Calculated properties

amorphous In₂O₃, In atom (bonded to 5 O at 2.05 to 2.23 Å), undefected host, quenched structure no. 3 by DFT-r2SCAN (remark: such values missed their lab check, which had only other elements; a learned potential made the glass) -> quadrupole coupling constant C_Q of ¹¹⁵In 119 MHz, quadrupolar asymmetry parameter η_Q 0.37
amorphous InGaZnO_x (In/Ga/Zn molar ratio 2/2/1), In atom (bonded to 5 O; 2.67 Å from the defect) at interstitial H (charge +1; as a hydroxyl; nearest metals Zn at 2.4 Å, Zn at 2.6 Å, In at 2.7 Å, In at 2.7 Å and In at 2.8 Å) by DFT-r2SCAN (remark: such values missed their lab check, which had only other elements; a learned potential made the glass) -> quadrupole coupling constant C_Q of ¹¹⁵In -193 MHz, quadrupolar asymmetry parameter η_Q 0.75
amorphous In-Ga-Zn oxide (In:Ga:Zn = 5:1:3), In atom (bonded to 6 O at 2.16 to 2.28 Å), defect-free, quenched sample 1 by r2SCAN with semicore states (remark: such values missed their lab check, which had only other elements; a learned potential made the glass) -> quadrupole coupling constant C_Q of ¹¹⁵In -165 MHz
amorphous InGaO_x (In/Ga = 2/1), In atom (bonded to 6 O; 3.88 Å from the defect) at an O vacancy holding one H (charge +1; as H on metal; the missing O was bonded to 2 In and 1 Ga; nearest metals In at 2.0 Å, In at 2.1 Å, Ga at 2.8 Å, In at 3.1 Å and Ga at 3.2 Å) by LAK on r2SCAN geometries (remark: such values missed their lab check, which had only other elements; a learned potential made the glass; includes a lasting rearrangement of the glass) -> quadrupole coupling constant C_Q of ¹¹⁵In -367 MHz
a-InGaZnO₄ cooled at a rate of 270 × 10¹² K/s, In atom (bonded to 4 O; 3.58 Å from the defect) at an O vacancy (charge 0; the missing O was bonded to 2 In and 2 Zn; nearest metals In at 1.4 Å, Zn at 2.0 Å, Zn at 2.0 Å, Zn at 3.3 Å and Ga at 3.3 Å) by HSE06 on r2SCAN geometries (remark: such values missed their lab check, which had only other elements; a learned potential made the glass; the structure isn't a minimum in HSE06; includes a lasting rearrangement of the glass) -> quadrupole coupling constant C_Q of ¹¹⁵In 150 MHz
amorphous In-Ga-Zn oxide (In:Ga:Zn = 3:1:2), In atom (bonded to 5 O; 3.40 Å from the defect) at interstitial H (charge -1; as H on metal; nearest metals In at 1.7 Å, Ga at 2.9 Å, In at 3.0 Å, In at 3.4 Å and In at 3.4 Å) by HSE06 on r2SCAN geometries (remark: such values missed their lab check, which had only other elements; a learned potential made the glass; usually not the lowest form at this charge) -> quadrupole coupling constant C_Q of ¹¹⁵In -220 MHz
amorphous InGaZnO_x (In/Ga/Zn molar ratio 4/2/3), In atom (bonded to 4 O; to 5 O without the defect; 3.74 Å from the defect) at an O vacancy (charge +2; the missing O was bonded to 2 In, 1 Ga and 1 Zn; nearest metals Zn at 2.0 Å, In at 2.3 Å, In at 2.4 Å, Ga at 2.5 Å and Ga at 2.7 Å) by DFT-r2SCAN (remark: such values missed their lab check, which had only other elements; a learned potential made the glass) -> quadrupole coupling constant C_Q of ¹¹⁵In 174 MHz, quadrupolar asymmetry parameter η_Q 0.67
amorphous In-Ga-Zn oxide (In:Ga:Zn = 2:1:1), In atom (bonded to 5 O; to 6 O without the defect; 2.82 Å from the defect) at interstitial H (charge +1; as a hydroxyl; nearest metals Zn at 2.5 Å, In at 2.7 Å, In at 2.8 Å, In at 3.2 Å and In at 3.2 Å) by LAK on r2SCAN geometries (remark: such values missed their lab check, which had only other elements; a learned potential made the glass; the sign means little, as η is near 1) -> quadrupole coupling constant C_Q of ¹¹⁵In 254 MHz
amorphous InGaZnO_x (In/Ga/Zn molar ratio 2/1/2), In atom (bonded to 5 O; 3.32 Å from the defect) at interstitial H (charge -1; as H on metal; nearest metals In at 1.9 Å, In at 2.0 Å, Zn at 3.1 Å, Zn at 3.2 Å and In at 3.3 Å) by LAK on r2SCAN geometries (remark: such values missed their lab check, which had only other elements; a learned potential made the glass; the structure isn't a minimum in HSE06; usually not the lowest form at this charge) -> quadrupole coupling constant C_Q of ¹¹⁵In 271 MHz
amorphous InGaZnO_x (In/Ga/Zn molar ratio 2/3/1), In atom (bonded to 5 O at 2.07 to 2.21 Å), undefected host, quenched structure no. 1 by HSE06 on r2SCAN geometries (remark: such values missed their lab check, which had only other elements; a learned potential made the glass) -> quadrupole coupling constant C_Q of ¹¹⁵In -150 MHz
amorphous InGaZnO_x (In/Ga/Zn molar ratio 1/2/1), In atom (bonded to 5 O; 2.44 Å from the defect) at an O vacancy (charge +2; the missing O was bonded to 1 In and 2 Ga; nearest metals Ga at 2.0 Å, In at 2.4 Å, Ga at 2.6 Å, Zn at 2.6 Å and In at 3.2 Å) by HSE06 on r2SCAN geometries (remark: such values missed their lab check, which had only other elements; a learned potential made the glass; includes a lasting rearrangement of the glass) -> quadrupole coupling constant C_Q of ¹¹⁵In -265 MHz
amorphous InZnO_x (In/Zn = 1/3), In atom (bonded to 6 O; to 5 O without the defect; 3.31 Å from the defect) at an O vacancy holding one H (charge -1; as H on metal; the missing O was bonded to 4 Zn; nearest metals Zn at 1.3 Å, Zn at 1.7 Å, Zn at 1.7 Å, Zn at 2.8 Å and In at 3.3 Å) by LAK on r2SCAN geometries (remark: such values missed their lab check, which had only other elements; a learned potential made the glass; it may ionize in a larger cell; metals trap two of the electrons, and in HSE06 such forms are almost never as stable as charge +1; includes a lasting rearrangement of the glass) -> quadrupole coupling constant C_Q of ¹¹⁵In 137 MHz
amorphous In-Zn oxide (In:Zn = 2:1), In atom (bonded to 6 O at 2.07 to 2.27 Å), defect-free, quenched sample 1 by HSE06 on r2SCAN geometries (remark: such values missed their lab check, which had only other elements; a learned potential made the glass) -> quadrupole coupling constant C_Q of ¹¹⁵In -127 MHz
amorphous InGaZnO_x (In/Ga/Zn molar ratio 4/1/1), In atom (bonded to 5 O and 1 H; to 6 O without the defect; 1.93 Å from the defect) at an O vacancy holding one H (charge -1; as H on metal; the missing O was bonded to 2 In and 2 Ga; nearest metals Ga at 1.8 Å, Ga at 2.2 Å, In at 2.3 Å, In at 2.3 Å and Ga at 3.4 Å) by DFT-r2SCAN (remark: such values missed their lab check, which had only other elements; a learned potential made the glass; the structure isn't a minimum in HSE06; it may ionize in a larger cell; metals trap two of the electrons, and in HSE06 such forms are almost never as stable as charge +1) -> quadrupole coupling constant C_Q of ¹¹⁵In 169 MHz, quadrupolar asymmetry parameter η_Q 0.86
amorphous InGaZnO_x (In/Ga/Zn molar ratio 2/1/3), In atom (bonded to 6 O; to 5 O without the defect; 3.23 Å from the defect) at interstitial H (charge +1; as a hydroxyl; nearest metals Zn at 2.4 Å, Zn at 2.4 Å, In at 2.7 Å, In at 2.8 Å and In at 2.8 Å) by DFT-r2SCAN (remark: such values missed their lab check, which had only other elements; a learned potential made the glass) -> quadrupole coupling constant C_Q of ¹¹⁵In 252 MHz, quadrupolar asymmetry parameter η_Q 0.42
amorphous InGaO_x (In/Ga = 3/1), In atom (bonded to 6 O; 3.50 Å from the defect) at an O vacancy (charge +2; the missing O was bonded to 4 In; nearest metals In at 2.4 Å, In at 2.5 Å, In at 2.6 Å, In at 3.1 Å and In at 3.2 Å) by HSE06 on r2SCAN geometries (remark: such values missed their lab check, which had only other elements; a learned potential made the glass; includes a lasting rearrangement of the glass) -> quadrupole coupling constant C_Q of ¹¹⁵In 225 MHz